Simulation summary

Q: What does r2SCAN give for As substituting for P (6-fold site) in Ca3Al2P4 in C2/c (1 in 16)?
A: The lattice parameter a is 12.64 Å, the cell length b is 9.840 Å, the lattice parameter c is 6.477 Å, the average of the 2 shortest interatomic distances from the doping site is 2.431 Å and the ΔV_atom/V_atom is 0.592 %.

Task: estimate the r2SCAN result for ZrNi12 in I4/mmm.
Answer: lattice parameter a 8.016 Å and lattice parameter c 4.633 Å

Q: What does r2SCAN give for In_Pd (next to 6 Ag, 4 Pd and 2 Sn) in monoclinic intermetallic Pd3Ag2Sn in P2/m (substituted fraction x = 1/12)?
A: The lattice parameter a is 4.798 Å, the cell length b is 5.933 Å, the lattice parameter c is 7.142 Å, the average of the 12 shortest interatomic distances from the doping site is 2.912 Å and the ΔV_atom/V_atom is 1.758 %.

Q: What does r2SCAN give for InGa3PAs3 in Pmm2?
A: The lattice parameter a is 4.046 Å, the cell length b is 8.080 Å and the lattice parameter c is 5.738 Å.